According to r²SCAN+rVV10, a (110) slab of tetragonal RhCu₅ (space group No. 123) (7.3 Å film) has an E_vac − E_F of 4.83 eV. According to HSEsol, MgCu2SiS4 (space group Pmn21) has a theoretical widest DOS gap near the Fermi level E_F of 3.083 eV and a theoretical E_LUMO − E_HOMO of 3.083 eV. As measured, MgCu2SiS4 (Pmn21) has a band gap of 3.2 eV (orthorhombic).